Computed values

According to HSE06 hybrid DFT, a neutral Sc vacancy (next to 4 Hf and 8 Zr) in Sc2HfZr4Ti (P4/mmm) (32-atom cell, from the pure elements) (remark: doubtful: it includes the strain energy of another functional's geometry) has a formation energy of 2.43 eV.
According to r2SCAN meta-GGA, the V_Ga (q = 0) defect (site 5 of 5) in monoclinic AlAs2Ga5Sb4 (Cm) (vs. pure elements, 36 atoms/cell) (remark: doubtful) has a formation energy of 2.15 eV.
According to HSE06 hybrid DFT, the C_P (q = 0) defect in hexagonal AlC2Nb4P (P-6m2) (vs. pure elements, 32 atoms/cell) (remark: doubtful: it includes the strain energy of another functional's geometry) has a formation energy of 2.36 eV.
According to DFT (PBEsol), a neutral Cu interstitial in Sn2Si5CGe6 (P1) (28-atom cell, from the pure elements) (remark: doubtful) has a formation energy of 0.34 eV.
At the HSE06 hybrid DFT level, the V_Pt (q = 0) defect in tetragonal Rh-Pt-Cu compound RhPtCu2 (P4/mmm) (vs. pure elements, 32 atoms/cell) (remark: doubtful: it includes the strain energy of another functional's geometry) shows a formation energy of 1.49 eV.
At the HSE06 hybrid DFT level, a neutral Cr-on-In antisite in CrAu6In (P4/mmm) (32-atom cell, from the pure elements) (remark: not the ground state; doubtful: it includes the strain energy of another functional's geometry) shows a formation energy of 0.01 eV.
At the PET-OMat-S (machine-learned potential) level, the V_Pt (q = 0) defect in orthorhombic Y-Pt-Au compound Y4PtAu3 (Pmm2) (vs. pure elements, 32 atoms/cell) shows a formation energy of 2.69 eV.
At the DFT (PBEsol) level, the V_Au (q = 0) defect (next to 8 Au and 4 Cu) in tetragonal Pd-Au-Cu compound PdAu6Cu (P4/mmm) (vs. pure elements, 32 atoms/cell) shows a formation energy of 0.73 eV.
According to HSE06 hybrid DFT, the V_Os (q = 0) defect in filled skutterudite BaOs4Sb12 (vs. pure elements, 34 atoms/cell) (remark: doubtful: it includes the strain energy of another functional's geometry) has a formation energy of 1.23 eV.
According to TM, a neutral Ga-on-Zr antisite in Zr2Pt2GaAl (P-6m2) (36-atom cell, from the pure elements) (remark: doubtful: it includes the strain energy of another functional's geometry) has a formation energy of 1.48 eV.
According to DFT-LDA, the C_N (q = 0) defect in orthorhombic C3N (Cmmm) (32-atom cell, C-rich growth conditions) (remark: doubtful: it includes the strain energy of another functional's geometry) has a formation energy of 4.35 eV.
At the r²SCAN+rVV10 level, the Ga_Al (q = 0) defect in orthorhombic Hf-Ga-Al compound Hf2Ga2Al (Fdd2) (vs. pure elements, 30 atoms/cell) shows a formation energy of 0.01 eV.
At the rVV10 level, the Ga_Sb (q = 0) defect (next to 1 Al and 3 Ga) in monoclinic Al3As6Ga5Sb2 (Pm) (vs. pure elements, 32 atoms/cell) (remark: doubtful: it includes the strain energy of another functional's geometry) shows a formation energy of 0.79 eV.
According to DFT-LDA, the V_Cu (q = 0) defect (6-fold site) in triclinic zirconium copper phosphide (Zr2Cu2P3) (P-1) (vs. pure elements, 28 atoms/cell) (remark: doubtful: it includes the strain energy of another functional's geometry) has a formation energy of 0.63 eV.
According to PET-OMAD-S (machine-learned potential), the V_Se (q = 0) defect (site 5 of 5) in trigonal Pt2SSe5Ta (P3m1) (vs. pure elements, 36 atoms/cell) (remark: doubtful: it includes the strain energy of another functional's geometry) has a formation energy of 1.82 eV.
At the MACE-MPA-0 (machine-learned potential) level, the V_Hf (q = 0) defect in tetragonal Hf-Ir-Rh compound HfIrRh2 (P4/mmm) (vs. pure elements, 32 atoms/cell) shows a formation energy of 5.53 eV.
According to N12, the Sn_i (q = 0) defect in triclinic tin germanide (SnGe13) (P1) (28-atom cell, Sn-rich growth conditions) (remark: doubtful: it includes the strain energy of another functional's geometry) has a formation energy of 3.25 eV.
At the r²SCAN+SOC level, the Te_Sn (q = 0) defect (next to 3 S and 3 Se) in rhombohedral S3Se4Sn4Te (R3m) (vs. pure elements, 24 atoms/cell) (remark: doubtful: it includes the strain energy of another functional's geometry) shows a formation energy of 1.61 eV.
At the vdW-DF2 level, the V_Ba (q = 0) defect in orthorhombic barium magnesium sulfide (BaMg2S3) (Immm) (vs. pure elements, 30 atoms/cell) (remark: doubtful) shows a formation energy of 6.59 eV.
At the HSE06 hybrid DFT level, the Mg_Pt (q = 0) defect (site 2 of 3) in orthorhombic Mg-Pt-Au compound Mg2Pt5Au (Pbam) (vs. pure elements, 32 atoms/cell) (remark: doubtful: it includes the strain energy of another functional's geometry) shows a formation energy of -1.00 eV.
According to DFT-LDA, the Te_Mo (q = 0) defect (site 2 of 3) in trigonal Mo3Se7TaTe (P3m1) (vs. pure elements, 36 atoms/cell) (remark: doubtful: it includes the strain energy of another functional's geometry) has a formation energy of 4.33 eV.
According to HSE06 hybrid DFT, the V_Te (q = 0) defect (site 1 of 4) in monoclinic magnesium beryllium cadmium telluride (MgBeCd2Te4) (Cm) (vs. pure elements, 48 atoms/cell) (remark: doubtful: it includes the strain energy of another functional's geometry) has a formation energy of 3.30 eV.
At the PET-OMAD-S (machine-learned potential) level, the Zn_Sn (q = 0) defect in trigonal BaSiSnSrZn2 (P3m1) (vs. pure elements, 24 atoms/cell) shows a formation energy of 1.21 eV.
At the SevenNet-l3i5 (machine-learned potential) level, a neutral C interstitial in CsAgCl3 (I4/mmm) (40-atom cell, from the pure elements) shows a formation energy of 2.22 eV.